Formula & Symmetry & Case & Functional & Remark & Result \\
\hline
Fe2Co4ZnSi & P4/nmm & 2 + 2 superlattice & LDA & - & D(E) averaged from about 0.4 eV below to about 0.4 eV above EF 0.721 states/eV per atom; spin polarization P close to the Fermi level -39.04 %; G_VRH 100.5 GPa; E_Hill 265.0 GPa; highest spin moment of any atom 2.626 μB; magnetocrystalline anisotropy energy (positive for an easy axis) 0.005 meV atom⁻¹ \\
YSiGe & P2/c & 2 + 2 superlattice & HSE06 & - & D(E) averaged from about 0.4 eV below to about 0.4 eV above EF 0.303 states/eV per atom \\
SnGaCuAuLa & P4/nmm, #129 & 1 + 1 superlattice & MS-B86bl & - & D(E) averaged from about 0.4 eV below to about 0.4 eV above EF 0.466 states/eV per atom \\
TiSe2 (titanium diselenide) & R-3m, #166 & - & GFN1-xTB (tight binding) & - & D(E) averaged from about 0.4 eV below to about 0.4 eV above EF 1.819 states/eV per atom \\
VSe2 & P-3m1 & - & vdW-DF-cx & not the ground state; doubtful & D(E) averaged from about 0.4 eV below to about 0.4 eV above EF 0.683 states/eV per atom \\
AlTiZrHfN & Pmma, #51 & 2 + 2 superlattice & HSE06 & - & D(E) averaged from about 0.4 eV below to about 0.4 eV above EF 0.390 states/eV per atom \\
Fe2Pt2NiAuCu2 & P-4m2 & 2 + 2 superlattice & MS1 & - & D(E) averaged from about 0.4 eV below to about 0.4 eV above EF 0.444 states/eV per atom; spin polarization P close to the Fermi level -40.05 %; highest spin moment of any atom 3.284 μB \\
InCu3 & I4/mmm, #139 & - & LDA & - & D(E) averaged from about 0.4 eV below to about 0.4 eV above EF 0.284 states/eV per atom \\
BiY2O2 & I4/mmm, #139 & - & HSE06 & - & D(E) averaged from about 0.4 eV below to about 0.4 eV above EF 0.101 states/eV per atom \\
AgPtIr2W2Mo2 & Pm, #6 & 2 + 2 superlattice & SG4 & - & D(E) averaged from about 0.4 eV below to about 0.4 eV above EF 0.569 states/eV per atom \\
ZrWSe4 & R3m & 2 + 2 superlattice & TM & - & D(E) averaged from about 0.4 eV below to about 0.4 eV above EF 0.253 states/eV per atom \\
L12 Ni3Pt & - & - & OFR2 & - & D(E) averaged from about 0.4 eV below to about 0.4 eV above EF 1.380 states/eV per atom; spin polarization P close to the Fermi level -54.41 %; highest spin moment of any atom 0.735 μB \\